Relaxed structures from a DFT study of antisite disorder in Zr3Al (Pm-3m); long-range order parameter 0.00, where 1 is ordered and 0 random

They can include metastable forms, forms that only their symmetry keeps from distorting, and reference structures, such as a clean host or a free molecule. Many lattices were held, and may come from another functional. Learned potentials proposed many of the starting structures, and made any amorphous part.

A periodic cell (52 Al and 156 Zr atoms), relaxed in PBEsol with the lattice free:
208
Lattice="-0.0008 -13.0075 -8.7512 -0.0021 -8.6622 13.1127 -17.4143 -0.0022 0.0014" pbc="T T T"
Zr -4.337 -13.052 -8.67
Zr -8.747 -13.002 -8.643
Zr -4.297 -10.625 -6.715
Zr -10.964 -12.963 -6.638
Zr -6.53 -12.855 -6.623
Zr -2.136 -12.9 -6.56
Al -13.079 -10.884 -6.619
Al -8.819 -10.78 -6.562
Zr -15.236 -12.902 -6.519
Zr -0.023 -10.702 -6.472
Zr -8.786 -12.992 -4.557
Zr -15.254 -15.216 -4.513
Zr -10.994 -15.249 -4.47
Zr -6.498 -15.201 -4.543
Zr -2.172 -15.154 -4.531
Zr -13.013 -13.068 -4.513
Zr -4.405 -12.817 -4.483
Al -17.368 -12.974 -4.351
Zr -2.15 -10.771 -4.37
Zr -11.017 -10.719 -4.377
Zr -6.623 -10.744 -4.358
Zr -6.498 -6.663 -4.398
Zr -2.203 -6.561 -4.383
Zr -15.123 -10.798 -4.327
Zr -8.736 -8.655 -4.344
Zr -4.365 -8.721 -4.255
Zr -15.201 -6.593 -4.321
Zr -10.953 -6.519 -4.305
Zr -17.409 -8.66 -4.163
Al -13.067 -8.597 -4.235
Zr -4.304 -15.176 -2.271
Zr -15.067 -13.045 -2.319
Zr -6.526 -12.988 -2.279
Zr -15.11 -17.292 -2.227
Zr -6.544 -17.257 -2.236
Zr -2.176 -17.248 -2.162
Zr -8.826 -15.124 -2.223
Zr -11.064 -12.96 -2.225
Zr -2.154 -12.945 -2.235
Zr -17.275 -10.88 -2.18
Zr -8.833 -10.928 -2.174
Al -4.386 -10.846 -2.193
Al -13.04 -10.705 -2.175
Zr -13.198 -6.38 -2.169
Zr -2.134 -4.458 -2.25
Zr -6.534 -4.432 -2.16
Zr -15.277 -4.268 -2.204
Zr -13.024 -15.237 -2.062
Zr -17.366 -15.108 -2.144
Al -15.129 -8.696 -2.101
Zr -6.565 -8.671 -2.082
Zr -10.971 -8.523 -2.091
Zr -17.263 -6.514 -2.093
Al -8.71 -6.513 -2.115
Al -4.353 -6.548 -2.138
Zr -10.888 -4.396 -2.1
Zr -2.198 -8.674 -2.016
Al -17.321 -17.263 -0.071
Zr -4.389 -17.172 -0.065
Al -2.165 -15.059 -0.061
Zr -4.356 -12.941 -0.054
Zr -12.913 -17.482 -0.011
Zr -8.865 -17.381 0.008
Zr -8.797 -13.021 0.031
Zr -14.982 -10.944 0.012
Zr -6.675 -10.905 0.03
Al -2.166 -10.877 -0.044
Zr -17.203 -8.857 0.045
Zr -4.348 -8.811 -0.011
Zr -8.874 -8.615 0.029
Zr -4.309 -4.296 -0.048
Al -10.891 -2.239 0.02
Zr -13.063 -0.173 0.02
Zr -6.708 -15.122 0.1
Zr -15.153 -15.02 0.082
Al -13.03 -13.044 0.085
Zr -0.001 -12.872 0.086
Zr -11.057 -10.885 0.141
Zr -13.099 -8.493 0.062
Al -15.217 -6.464 0.091
Al -10.937 -6.46 0.075
Zr -6.436 -6.436 0.094
Zr -2.289 -6.435 0.113
Zr -8.716 -4.371 0.115
Zr -13.105 -4.345 0.13
Zr -10.921 -15.017 0.193
Zr -17.344 -4.382 0.229
Zr -6.472 -2.248 0.175
Zr -2.116 -2.223 0.221
Zr -15.356 -2.194 0.29
Zr -17.323 -19.344 2.045
Zr -2.217 -17.27 1.957
Zr -13.036 -19.498 2.076
Zr -6.596 -17.37 2.147
Al -15.164 -17.31 2.083
Zr -17.392 -15.22 2.072
Al -8.788 -2.152 2.12
Zr -8.793 -19.535 2.172
Zr -4.406 -19.482 2.2
Al -10.883 -17.329 2.184
Zr -13.061 -15.257 2.167
Al -8.771 -15.196 2.205
Zr -4.312 -15.139 2.219
Al -15.194 -12.992 2.178
Al -10.947 -12.971 2.213
Zr -2.116 -12.959 2.151
Al -17.19 -10.891 2.207
Al -8.848 -10.851 2.17
Zr -4.345 -10.891 2.227
Al -13.036 -10.794 2.219
Zr -2.029 -8.922 2.155
Zr -6.709 -8.79 2.154
Zr -15.164 -8.66 2.229
Zr -0.021 -6.575 2.187
Al -15.172 -4.489 2.237
Zr -10.968 -4.443 2.206
Al -6.416 -4.394 2.207
Al -2.279 -4.388 2.223
Al -13.083 -2.229 2.176
Al -4.328 -2.146 2.214
Zr -6.559 -12.995 2.273
Zr -10.924 -8.534 2.288
Zr -4.343 -6.737 2.279
Al -13.142 -6.481 2.298
Zr -8.655 -6.504 2.308
Al -0.013 -1.98 2.263
Zr -17.407 -4.296 4.126
Al -4.438 -17.297 4.216
Zr -10.879 -15.053 4.248
Zr -15.166 -15.035 4.248
Zr -8.711 -4.258 4.178
Zr -0.008 -21.584 4.336
Zr -15.125 -19.486 4.257
Al -6.563 -19.443 4.342
Zr -2.14 -19.244 4.301
Zr -8.827 -17.423 4.284
Zr -13.005 -17.322 4.274
Zr -6.738 -15.25 4.295
Al -13.03 -13.024 4.336
Al -8.779 -12.976 4.323
Zr -17.392 -12.923 4.287
Zr -15.063 -10.959 4.346
Zr -10.945 -10.917 4.25
Al -8.76 -8.676 4.326
Al -10.912 -6.485 4.33
Zr -6.441 -6.5 4.319
Zr -2.192 -6.414 4.341
Al -13.1 -4.395 4.315
Al -4.325 -4.324 4.335
Zr -10.99 -19.48 4.386
Zr -17.204 -17.32 4.403
Zr -2.127 -15.325 4.425
Al -2.127 -10.896 4.402
Zr -6.716 -10.807 4.373
Zr -17.343 -8.854 4.42
Zr -4.199 -8.84 4.387
Zr -4.223 -12.936 4.457
Zr -13.146 -8.601 4.486
Zr -15.282 -6.489 4.471
Zr -10.917 -8.582 6.336
Zr -4.389 -15.299 6.441
Zr -6.639 -13.043 6.418
Zr -8.653 -6.531 6.417
Zr -10.931 -4.411 6.396
Al -6.595 -17.38 6.476
Zr -8.717 -15.235 6.501
Zr -8.702 -10.731 6.518
Al -15.255 -8.779 6.536
Al -6.538 -8.657 6.464
Al -13.086 -6.454 6.508
Zr -4.355 -6.522 6.49
Zr -15.03 -17.357 6.579
Zr -11.057 -17.355 6.587
Al -2.114 -17.304 6.643
Zr -17.376 -15.257 6.636
Zr -13.038 -15.047 6.568
Zr -15.293 -13.012 6.612
Zr -10.819 -13.009 6.583
Zr -2.032 -12.915 6.616
Zr -13.078 -10.957 6.611
Al -17.31 -10.879 6.579
Zr -4.421 -10.77 6.607
Zr -2.122 -8.84 6.553
Zr -0.002 -6.354 6.557
Zr -13.091 -8.599 8.552
Al -10.89 -6.557 8.62
Zr -6.508 -6.594 8.633
Zr -15.242 -6.472 8.609
Zr -4.441 -13.135 8.736
Zr -10.864 -10.969 8.709
Al -15.228 -10.856 8.704
Zr -2.211 -10.835 8.738
Zr -6.549 -10.672 8.728
Zr -17.314 -8.686 8.658
Zr -8.831 -8.575 8.656
Al -4.322 -8.629 8.735
Zr -2.154 -6.537 8.686
Al -17.395 -13.059 8.779
Zr -8.625 -13.135 8.828
Al -13.078 -13.026 8.758
Zr -13.053 -10.897 10.794
Zr -0.024 -10.882 10.913
Zr -8.723 -10.798 10.942
Zr -4.317 -10.756 10.854
Zr -15.216 -8.811 10.911
Zr -10.926 -8.761 10.949
Zr -2.165 -8.614 10.939
Zr -6.525 -8.62 11.045

A periodic cell (52 Al and 156 Zr atoms), relaxed in PBEsol with the lattice free:
208
Lattice="-12.2572 -8.8861 -4.4699 -8.3845 4.6726 13.5854 -4.1441 13.3509 -8.8029" pbc="T T T"
Zr -14.248 4.387 -11.141
Zr -11.784 4.41 -9.179
Zr -14.158 2.18 -8.942
Zr -16.42 4.42 -8.881
Zr -14.063 6.604 -8.895
Zr -6.156 11.056 -8.834
Al -12.354 9.114 -8.745
Al -10.534 6.969 -8.578
Zr -8.378 9.126 -8.612
Al -16.357 6.748 -6.976
Zr -12.059 2.116 -6.758
Zr -14.37 8.904 -6.778
Zr -12.011 -2.222 -6.727
Zr -14.371 4.472 -6.729
Zr -4.13 11.018 -6.65
Zr -14.282 -0.082 -6.649
Zr -8.3 6.816 -6.565
Zr -16.415 2.216 -6.51
Zr -8.374 2.632 -6.511
Zr -10.532 4.726 -6.525
Al -12.419 6.784 -6.512
Al -6.265 8.967 -6.537
Zr -10.536 9.083 -6.544
Zr -8.331 11.269 -6.452
Zr -6.231 13.476 -6.497
Zr -18.276 4.605 -6.449
Zr -14.591 6.712 -4.642
Zr -12.258 -8.863 -4.471
Zr -9.628 -2.229 -4.531
Zr -11.941 -0.146 -4.468
Al -12.526 8.841 -4.49
Zr -12.105 -4.362 -4.423
Zr -14.378 -2.098 -4.405
Zr -14.214 1.921 -4.384
Zr -10.447 2.667 -4.384
Zr -4.012 4.507 -4.375
Zr -10.414 6.816 -4.357
Zr -16.29 8.985 -4.361
Zr -4.189 9.012 -4.372
Al -14.161 11.071 -4.436
Zr -16.698 -0.02 -4.295
Al -8.53 0.498 -4.31
Al -18.535 2.377 -4.339
Zr -6.333 2.561 -4.313
Zr -12.74 4.576 -4.277
Al -8.368 4.708 -4.341
Zr -18.157 6.662 -4.282
Zr -6.287 6.754 -4.35
Zr -8.326 9.123 -4.323
Al -16.168 4.215 -4.23
Al -6.236 11.244 -4.249
Zr -8.283 13.465 -4.216
Zr -10.836 11.298 -4.118
Zr -12.206 -6.635 -2.282
Al -12.056 -2.273 -2.332
Zr -16.051 11.22 -2.318
Zr -9.98 -4.405 -2.193
Zr -14.289 -4.281 -2.216
Zr -6.54 0.117 -2.17
Zr -8.421 2.567 -2.226
Zr -18.307 4.484 -2.181
Zr -10.544 4.639 -2.209
Zr -14.186 -0.222 -2.119
Zr -10.105 -0.164 -2.121
Zr -16.472 1.972 -2.13
Zr -12.255 2.134 -2.068
Zr -4.223 2.388 -2.096
Zr -1.964 4.587 -2.086
Zr -16.081 6.596 -2.058
Zr -12.547 6.694 -2.148
Zr -4.316 6.666 -2.124
Zr -18.334 8.886 -2.101
Zr -14.169 9.028 -2.144
Zr -6.263 -4.229 -1.988
Zr -16.488 -2.08 -1.962
Al -6.37 4.607 -2.041
Zr -20.623 6.754 -1.977
Zr -8.493 6.768 -2.02
Zr -6.388 9.049 -2.024
Zr -10.672 9.103 -2.029
Zr -8.353 11.302 -2.037
Zr -10.68 13.517 -2.041
Al -8.174 -2.194 -1.872
Al -12.868 11.578 -1.85
Zr -14.329 4.205 -1.793
Zr -12.259 -4.324 -0.135
Al -10.204 2.193 -0.093
Al -14.311 -6.602 -0.014
Al -10.187 -2.28 0.004
Zr -12.1 -0.195 0.02
Zr -4.239 0.168 0.029
Al -2.051 2.314 0.047
Zr -16.411 -4.408 0.143
Al -14.323 -2.213 0.112
Al -6.22 -2.013 0.128
Al -16.432 -0.032 0.148
Zr -18.5 2.19 0.127
Zr -6.535 2.491 0.142
Zr -4.147 4.489 0.086
Zr -18.312 6.675 0.146
Zr -16.166 8.732 0.14
Zr -18.227 11.038 0.081
Zr -8.373 0.043 0.226
Zr -14.278 2.078 0.21
Al -12.09 4.239 0.151
Zr -20.565 4.597 0.156
Al -22.694 6.872 0.233
Zr -10.602 11.335 0.172
Zr -8.386 13.509 0.206
Zr -10.511 15.901 0.242
Zr -16.24 4.551 0.297
Al -14.069 6.636 0.32
Zr -6.455 6.632 0.324
Zr -20.419 8.891 0.292
Zr -8.504 8.98 0.32
Zr -12.601 13.609 0.343
Zr -8.744 4.654 0.372
Zr -14.828 11.447 0.446
Zr -10.822 6.861 0.507
Zr -12.688 9.279 0.49
Zr -11.989 1.971 2.132
Zr -14.176 -4.498 2.161
Zr -8.273 -2.085 2.199
Zr -4.116 2.302 2.24
Zr -16.361 -2.143 2.264
Zr -12.204 -2.114 2.256
Al -10.208 -0.108 2.294
Al -14.204 -0.048 2.273
Zr -16.242 2.054 2.333
Al -16.101 6.568 2.327
Zr -20.594 6.732 2.347
Al -18.18 8.783 2.292
Zr -18.585 0.078 2.376
Zr -6.347 0.229 2.398
Zr -20.686 2.447 2.359
Al -8.682 2.433 2.418
Zr -18.272 4.422 2.394
Zr -13.84 4.506 2.413
Zr -6.363 4.484 2.394
Al -22.712 4.645 2.426
Zr -20.338 11.208 2.444
Zr -8.306 11.299 2.373
Al -10.434 13.544 2.44
Al -8.555 6.803 2.499
Al -6.418 8.861 2.49
Al -10.554 9.126 2.511
Al -10.821 4.733 2.559
Zr -12.554 11.522 2.633
Zr -14.801 13.651 2.602
Zr -12.502 15.818 2.56
Al -12.727 7.229 2.658
Zr -14.957 9.214 2.694
Zr -17.014 11.398 2.847
Zr -16.263 -4.433 4.381
Al -11.972 -0.011 4.395
Zr -18.514 -2.145 4.452
Zr -14.235 -2.073 4.464
Al -16.315 -0.014 4.5
Zr -20.71 0.137 4.537
Zr -14.014 2.122 4.498
Zr -16.061 4.456 4.47
Zr -8.563 4.643 4.525
Zr -18.212 6.782 4.498
Zr -18.327 2.194 4.551
Zr -6.482 2.432 4.598
Zr -20.493 4.589 4.554
Zr -8.534 8.95 4.636
Zr -8.811 0.417 4.678
Zr -10.916 2.805 4.745
Zr -10.753 6.703 4.72
Zr -6.423 6.76 4.675
Zr -10.45 11.308 4.668
Al -12.436 13.605 4.74
Zr -12.534 9.174 4.768
Zr -14.661 11.472 4.822
Zr -14.698 7.139 4.853
Al -16.858 9.345 4.945
Al -12.995 4.797 5.196
Zr -14.028 -0.048 6.631
Zr -16.299 -2.149 6.679
Zr -18.432 0.047 6.729
Zr -16.063 2.055 6.7
Zr -4.247 2.302 6.723
Zr -18.221 4.569 6.705
Al -6.276 4.62 6.755
Al -8.467 6.758 6.82
Zr -18.422 -4.242 6.921
Zr -20.635 -2.069 6.919
Zr -8.525 2.668 6.926
Al -10.696 4.769 6.949
Al -10.485 9.097 6.888
Zr -12.548 11.448 6.938
Zr -10.771 0.613 7.016
Al -14.633 9.335 7.016
Zr -12.726 7.091 7.066
Al -12.908 2.717 7.163
Zr -14.995 4.781 7.319
Zr -16.145 0.034 9.037
Zr -10.421 6.788 9.049
Zr -18.351 -2.006 9.116
Zr -10.573 2.759 9.126
Zr -10.467 11.389 9.136
Zr -12.777 0.529 9.236
Al -8.368 4.707 9.215
Zr -12.716 4.796 9.291
Al -14.857 2.638 9.382
Al -10.481 4.77 11.41
Zr -12.586 2.705 11.486

A periodic cell (52 Al and 156 Zr atoms), relaxed in PBEsol with the lattice free:
208
Lattice="-4.3397 13.087 -0.014 -0.0007 0.0181 -17.5435 -17.3075 -4.3454 0.0035" pbc="T T T"
Zr -15.131 -2.272 -17.465
Zr -10.834 -2.162 -17.492
Al -8.685 0.04 -17.478
Zr -13.002 0.187 -17.453
Zr -6.418 2.073 -17.521
Zr -17.381 4.376 -17.54
Zr -12.929 4.417 -17.462
Zr -8.843 4.363 -17.529
Al -15.184 6.487 -17.515
Al -17.358 8.638 -17.545
Zr -12.99 8.705 -17.519
Zr -8.622 8.881 -17.531
Zr -10.85 10.983 -17.537
Zr -17.248 -0.045 -17.431
Al -10.866 2.183 -17.371
Zr -15.216 2.223 -17.322
Zr -6.418 4.383 -15.469
Zr -13.011 -2.222 -15.355
Zr -8.663 -2.096 -15.367
Zr -4.356 2.067 -15.438
Zr -4.208 6.547 -15.439
Al -17.307 6.561 -15.408
Zr -12.883 6.635 -15.387
Zr -8.76 6.626 -15.438
Zr -15.283 8.621 -15.416
Zr -10.973 0.047 -15.256
Al -6.515 -0.005 -15.323
Zr -2.114 0.029 -15.279
Zr -8.672 2.132 -15.331
Al -12.936 2.34 -15.306
Zr -2.242 4.288 -15.251
Zr -15.221 4.441 -15.26
Al -10.81 4.408 -15.344
Zr -19.413 8.565 -15.3
Zr -6.435 8.701 -15.331
Al -10.845 8.832 -15.349
Zr -8.705 10.962 -15.335
Zr -17.275 -2.246 -15.202
Zr -14.965 0.065 -15.169
Zr -17.406 2.191 -15.217
Zr -19.339 4.508 -15.171
Zr -4.297 10.924 -15.227
Zr -12.894 4.566 -13.251
Al -4.363 -0.009 -13.158
Zr -6.414 2.141 -13.177
Zr -15.047 2.183 -13.155
Al -10.89 2.267 -13.152
Zr -6.582 6.483 -13.224
Al -15.127 6.551 -13.178
Zr -10.762 6.703 -13.162
Zr -8.673 8.728 -13.156
Zr -13.144 8.753 -13.205
Zr -15.092 -2.184 -13.076
Zr -10.939 -2.175 -13.118
Zr -17.359 0.038 -13.052
Zr -8.779 0.048 -13.133
Al -17.261 4.36 -13.106
Zr -8.73 4.379 -13.136
Al -2.211 6.544 -13.132
Al -19.484 6.597 -13.068
Zr -17.239 8.611 -13.059
Al -21.629 8.71 -13.089
Zr -4.359 8.733 -13.093
Zr -10.824 10.929 -13.148
Zr -6.594 11.016 -13.117
Al -12.969 -0.028 -13.005
Zr -2.236 2.036 -12.995
Zr -4.361 4.437 -13.032
Zr -15.116 4.344 -11.162
Zr -8.675 2.205 -11.063
Al -12.937 2.299 -11.058
Zr -19.488 4.389 -11.096
Zr -17.26 6.621 -11.069
Zr -17.159 -2.259 -10.951
Zr -6.444 -0.08 -10.968
Al -17.295 2.217 -11
Al -6.554 4.347 -10.997
Zr -2.181 4.426 -10.97
Zr -10.879 4.481 -10.975
Al -8.616 6.589 -10.952
Zr -4.426 6.57 -11.009
Al -19.513 8.636 -11.008
Zr -6.562 8.895 -10.989
Al -8.676 10.915 -10.951
Al -4.351 10.941 -11.002
Zr -2.224 -0.096 -10.894
Zr -15.05 0.08 -10.906
Zr -10.943 0.075 -10.87
Al -4.388 2.179 -10.938
Zr -13.098 6.751 -10.866
Zr -13.121 10.862 -10.884
Zr -13.013 -2.255 -10.807
Al -15.213 8.774 -10.826
Zr -10.715 8.79 -10.829
Zr -15.103 2.267 -8.874
Zr -12.928 4.451 -8.859
Zr -4.544 4.465 -8.878
Zr -19.481 6.433 -8.896
Zr -4.477 8.764 -8.863
Al -10.847 -2.155 -8.803
Zr -17.313 0.083 -8.803
Al -13.011 0.079 -8.801
Zr -6.438 2.136 -8.768
Zr -10.833 2.245 -8.836
Zr -2.307 2.213 -8.825
Zr -8.538 4.396 -8.78
Zr -15.244 6.466 -8.769
Al -10.7 6.637 -8.809
Al -6.525 6.599 -8.809
Zr -2.219 6.599 -8.768
Zr -21.607 8.642 -8.769
Zr -17.547 8.708 -8.799
Al -12.937 8.78 -8.785
Zr -8.462 8.782 -8.75
Zr -10.783 10.984 -8.761
Al -15.191 -2.106 -8.74
Zr -4.263 -0.139 -8.666
Zr -8.618 0.099 -8.686
Zr -17.341 4.253 -8.734
Al -6.456 10.913 -8.665
Al -17.32 -2.087 -6.688
Zr -12.982 -2.124 -6.749
Zr -10.87 0.033 -6.741
Zr -15.119 0.146 -6.689
Zr -2.254 4.382 -6.675
Zr -10.745 4.552 -6.66
Zr -12.959 6.605 -6.743
Zr -15.136 8.793 -6.727
Zr -12.965 10.902 -6.711
Al -17.359 2.172 -6.622
Zr -12.912 2.204 -6.589
Al -8.723 2.277 -6.618
Zr -15.134 4.236 -6.557
Zr -6.494 4.447 -6.566
Al -4.394 6.554 -6.634
Zr -19.586 8.777 -6.59
Al -6.487 -0.049 -6.518
Zr -2.053 0.049 -6.501
Zr -4.375 2.041 -6.482
Zr -19.52 4.284 -6.487
Zr -17.405 6.566 -6.53
Zr -8.561 6.742 -6.513
Zr -10.794 8.745 -6.541
Al -6.42 8.669 -6.496
Zr -4.364 10.776 -6.471
Zr -8.556 10.839 -6.397
Al -4.378 -0.009 -4.455
Zr -17.22 0.066 -4.52
Zr -8.773 0.088 -4.53
Zr -6.464 2.234 -4.506
Zr -17.261 4.27 -4.457
Zr -15.031 6.618 -4.505
Zr -17.339 8.731 -4.467
Al -6.425 10.743 -4.48
Al -10.893 11.065 -4.482
Zr -17.21 -4.154 -4.437
Zr -15.05 -2.084 -4.443
Zr -12.913 0.19 -4.382
Al -15.068 2.206 -4.363
Al -10.808 2.208 -4.442
Zr -2.147 2.353 -4.429
Zr -12.876 4.336 -4.376
Zr -8.799 4.282 -4.391
Al -4.351 4.304 -4.392
Zr -2.283 6.386 -4.426
Al -19.485 6.551 -4.44
Al -4.375 8.586 -4.438
Al -8.514 8.699 -4.406
Zr -13.025 8.875 -4.361
Zr -10.946 -2.196 -4.279
Zr -6.428 6.387 -4.339
Zr -10.839 6.641 -4.334
Zr -2.118 -0.055 -2.514
Zr -8.548 10.886 -2.479
Zr -19.441 4.388 -2.379
Zr -10.793 8.921 -2.411
Zr -4.393 10.761 -2.436
Zr -6.535 0.076 -2.276
Zr -4.286 2.095 -2.295
Zr -17.292 6.54 -2.334
Zr -8.626 6.667 -2.289
Al -6.478 8.69 -2.254
Zr -17.253 -1.974 -2.214
Zr -8.624 -2.013 -2.186
Zr -15.038 0.175 -2.202
Zr -17.357 2.043 -2.234
Al -2.213 4.34 -2.241
Al -10.808 4.518 -2.171
Zr -4.358 6.59 -2.217
Zr -19.455 8.622 -2.217
Zr -13.019 -2.226 -2.056
Zr -10.835 0.042 -2.11
Zr -8.876 2.162 -2.056
Zr -12.823 2.332 -2.144
Zr -6.529 4.193 -2.143
Zr -15.199 4.324 -2.149
Zr -13.018 6.474 -2.119
Zr -15.182 8.672 -2.021
Zr -0.115 0.028 -0.179
Zr -2.189 2.239 -0.111
Al -4.324 4.307 -0.059
Zr -2.134 6.365 -0.065
Zr -6.48 6.53 -0.1
Zr -10.762 6.769 -0.089
Zr -4.207 -0.155 -0.049
Zr -19.586 6.563 -0.015
Zr -4.248 8.7 -0.024
Zr -6.37 10.812 -0.043
